We ran PET-OMat-S (machine-learned potential) on a neutral S vacancy in Rb2MnS2 (Ibam) (30-atom cell, from the pure elements) (remark: not the ground state) and found that its defect formation energy is 3.93 eV.